Si(100)-(2×1), with one OH and one H on each dimer, and every OH on the same side of the row, band of the Si-O stretch of O bonded to Mo and Si (mixed with the Mo-O stretch of O bonded to Mo and Si; bend of OH bonded to Si; one mode per cell) at the reacting site after the step O-H* + MoO2Cl2 → O-MoO2Cl* + HCl, 1.2 nm² cell | DFT (PBEsol) (remark: not checked against measurements; the product may have lower forms; rough, from few k-points) | IR intensity per cell summed over both in-plane directions: 340 km/mol
α-cristobalite SiO2(101) with 4.9 single silanols per nm², band of the skeletal bend at Zr bonded to three Cl and two O (mixed with the torsion of OH bonded to Si; Hf-O stretch of OH bonded to Hf and Zr; one mode per cell) at the reacting site after the step Hf-O-H* + ZrCl4 → Hf-O-ZrCl3* + HCl (earlier: HfCl4 binds at O-H and loses Cl as HCl, then H2O replaces the grafted group's Cl with OH, releasing HCl (three times)), 1.6 nm² cell | r2SCAN+rVV10 (remark: not checked against measurements; the product may have lower forms) | out-of-plane IR intensity per cell: 1.5 km/mol